compound	symmetry	case	method	remark	result	experimental value
CdAg2S2	P21/c	-	DFT-PBEsol	doubtful: the gap is so narrow that the bands may be inverted	CBM effective mass 0.07 m_e	-
LaCo2	Fd-3m	spins ferromagnetic	DFT-r2SCAN	doubtful	spin polarization around the Fermi energy -48.83 %	-
NbBiO4	I41/a	on the lattice of BiVO4	DFT-HSE06	-	mean nearest-neighbour distance 1.929 angstrom; ⟨dNN⟩ (Nb site, 4-fold coordination) 1.845 angstrom	-
HgCaAs	P63mc	on the lattice of CaAuAs	DFT-HSE06	-	computed electronic band gap 0.0 eV	-
Cu7SrO12	Im-3	-	MACE-MPA-0 (machine-learned potential)	-	Hill-averaged shear modulus GH 54.34 GPa; Young's modulus E in the Hill approximation 145.8 GPa; elastic stiffness coefficient c11 223.8 GPa; elastic stiffness coefficient c12 117.7 GPa; elastic stiffness coefficient c44 55.23 GPa; Poisson's ratio νH in the Hill approximation 0.341	-
NiCoVSi3	R3m	-	mBJ	-	median optical transition energy E_med 2.325 eV	-
Co3NbSi4	R3	-	HISS	-	computed electronic band gap 0.0 eV	-
B5P2Bi2Sb	R3m	-3.6% biaxial strain in the (11-20) plane, other dimensions held	vdW-DF2	-	computed electronic band gap 0.0 eV	-
Mo6NbTaTi	P312	-	SCAN	-	DOS within ~0.2 eV of EF 0.678 states/eV per atom	-
NbGdSe4	C2/c	-	SevenNet-l3i5 (machine-learned potential)	-	formation energy from the elements -1.1 eV per atom	-
KSbF6	R-3	-	SevenNet-l3i5 (machine-learned potential)	-	Hill-averaged shear modulus GH 5.48 GPa; Young's modulus E in the Hill approximation 14.49 GPa; elastic stiffness coefficient c11 23.84 GPa; elastic stiffness coefficient c12 12.58 GPa; elastic stiffness coefficient c13 6.88 GPa; elastic stiffness coefficient c33 22.72 GPa	-
IrRh2Fe3Pt2	Fmmm	on the lattice of IrRh2Fe3Co2	DFT-r2SCAN	-	magnetic moment 1.3 μB/atom	-
C49 ZrSi2	-	+2.25% uniaxial strain along [100]	DFT-PBEsol	-	total energy per atom referenced to zero strain 5.074 meV/atom; σ_uniaxial (tensile > 0) 4.401 GPa	-
Al3PtY4	Pmm2	-	BEEF-vdW	-	mean atomic volume 24 Å³/atom	-
Lu2AsTe	P63/mmc	-	DFT-r2SCAN	-	mean atomic volume 25 Å³/atom	-
WZnCd2O6	P21/c	+3% shear strain between [001] and [010]	DFT-PBEsol	doubtful	CBM effective mass 0.69 m_e	-
vacancy-ordered double perovskite PtRb2Cl6	Fm-3m	+0.5% biaxial strain in the (001) plane	CHGNet 0.3.0 (machine-learned potential)	-	total energy per atom referenced to zero strain 0.081 meV/atom; mean in-plane stress σ∥ (positive = tensile) 0.092 GPa	-
Nb10Ge7	P-31m	-	PET-MAD-S 1.6 (machine-learned potential)	-	formation energy from the elements -0.5 eV per atom	-
C4H12Br4FeP	F-43m	at 1 GPa	rVV10	-	magnetic moment 0.2 μB/atom	-
Sr3LaRuZnO8	Amm2	+1.6% biaxial strain in the (100) plane	DFT-r2SCAN	-	magnetic moment 0.2 μB/atom	-
InCd2NaS4	I-42m	-	DFT-HSE06	-	mean atomic volume 26 Å³/atom	-
Sn2Se	P63/mmc	-	PET-MAD-S 1.6 (machine-learned potential)	-	Hill-averaged shear modulus GH 11.51 GPa; Young's modulus E in the Hill approximation 31.86 GPa; elastic stiffness coefficient c11 58.69 GPa; elastic stiffness coefficient c12 38.30 GPa; elastic stiffness coefficient c13 37.62 GPa; elastic stiffness coefficient c33 68.52 GPa	-
Co2Mg2Si	P4/mbm	-	DFT-r2SCAN	-	mean atomic volume 14 Å³/atom	-
ZnS	P3m1	-2.4% biaxial strain in the (11-20) plane	DFT-r2SCAN	-	computed smallest valence-to-conduction band gap at the same k-point 2.762 eV	ZnS (sphalerite, F-43m): band gap = 3.8 eV (p-type)
Nb2WCo4Cu	Pmmm	-	rev-vdW-DF2	-	DOS within ~0.2 eV of EF 0.885 states/eV per atom	-
Sn3In3Co4	P2/c	-	DFT-r2SCAN	-	DOS within ~0.4 eV of EF 0.653 states/eV per atom	-
Zn2SiAs3	Cm	-	DFT-r2SCAN	-	DOS within ~0.2 eV of EF 0.183 states/eV per atom	-
Co3PtGe4	C2/m	on the lattice of Co3NiGe4	DFT (LDA)	-	computed electronic band gap 0.0 eV	-
AlGaInP3	P3m1	-	PET-MAD-S 1.6 (machine-learned potential)	-	mean atomic volume 22 Å³/atom	-
Pt3PdSi4	Pm	-	DFT (LDA)	-	computed electronic band gap 0.0 eV	-
LiAgBa2Te2F2	P-4m2	-	DFT-PBEsol	without LO-TO splitting	top zone-centre optical mode 320 cm^-1	-
PbMnSb2O8	Cmmm	-	DFT-HSE06	-	computed electronic band gap 0.0 eV	-